[rev-vdW-DF2] H2 adsorbed on Al-terminated RuAl(100) precovered with 5.6 I per nm², 1.07 nm² cell (remark: a stray imaginary mode, so a lower structure may lie near): H–H bond distance in the adsorbate = 0.75 Å